DFT results

formula & system & theory & remark & result \\
\hline
CCHCCHCO adsorbed on Ir(111) & - & r²SCAN+rVV10//rev-vdW-DF2 & the same calculation in rev-vdW-DF2 missed its lab check & formation energy referenced to gas-phase CH$_4$, H$_2$O and H$_2$ 6.03 eV \\
neutral loss of AlOCl from rearranged gaseous AlOCl$_2$⁺ yielding Cl⁺ & - & ωB97M-V//ωB97X-D3(BJ) & not checked against measurements & energy of dissociation at 0 K 6.08 eV \\
gas-phase dissociative ionization e⁻ + TiCp(OH)3 → TiCp(OH)2 + OH⁺ + 2 e⁻ & - & ωB97M-V//ωB97X-D3(BJ) & not checked against measurements & thermodynamic energy threshold E$_{thr}$ at 0 K 16.81 eV \\
Mo-site Al at the symmetric tilt grain boundary with (112) boundary plane and [1-10] tilt axis in C11b MoSi$_2$ & one solute atom per 0.82 nm² & RPBE & not checked against measurements & free-surface minus interface segregation energy per solute atom (Rice-Wang, negative = embrittling), with the most stable site on either fracture surface -1.76 eV \\